At the hybrid DFT (HSE06) level, LiKCsSb in R3m, rhombohedral shows a computed band gap of 0.65 eV.
At the DFT (r2SCAN) level, AlAg6Cd in P4/mmm, tetragonal shows a density of 9.430 g/cm³, a mean distance to the nearest neighbour of 2.860 Å, a lattice constant a of 5.905 Å, a lattice constant c of 3.973 Å and a mean distance from the Cd site to its 12 nearest neighbours of 2.934 Å.
At the DFT (r2SCAN) level, CoMo in P4/mmm, tetragonal (+2% equibiaxial strain in (001)) shows a lattice constant a of 2.678 Å, a lattice constant c of 3.616 Å, a density of 9.921 g/cm³, a mean distance to the nearest neighbour of 2.618 Å, a shortest distance from Mo to its first shell of neighbours of 2.618 Å and a longest distance from Mo to its first shell of neighbours of 2.678 Å.
At the DFT (r2SCAN) level, SrLaAuSTe2 in Cmcm (+1.6% biaxial strain in the (001) plane) shows a volume of 30.1 Å³/atom.
At the HSE06+D3(BJ) level, aluminum monoselenide in P6_3/mmc, hexagonal shows a density of states within about 0.2 eV of the Fermi level of 0.413 states/eV per atom, a mean Fermi velocity of 6.968 10⁵ m/s and an energy relative to the R3m structure of 467.3 meV/atom.
At the PET-OMat-S (machine-learned potential) level, Cr3Ta4 in P6/mmm, hexagonal ([0001] axis strained uniaxially by +3.6%) shows an energy relative to the unstrained cell of 16.52 meV/atom and a uniaxial stress, positive in tension of 8.634 GPa.
At the GW (G0W0@PBE) level, TiCsO6I in P312, trigonal shows a computed smallest direct gap of 4.191 eV.
At the mTASK level, SrScAlTeSe3 in Aem2 shows a hole mass (harmonic mean over directions) of 0.730 m_e.
Experiment gives Bi2Se2Te (R-3m) a formation enthalpy of -128 kJ/mol. At the DFT (PBEsol) level, Bi2Se2Te in Immm shows a formation energy of -0.23 eV/atom.
According to r2SCAN+D3(BJ)-ATM, LaNa2SbTe4 in P2/m, monoclinic (remark: doubtful: it includes the strain energy of another functional's geometry) has a formation energy of -1.08 eV/atom.
At the HSE12s+SOC level, SrHfNb2O8 in C2/m shows a bulk modulus of 55 GPa.
At the r2SCAN+D3(BJ) level, PtTiZrS6 in P3m1, trigonal shows a formation energy of -1.31 eV/atom.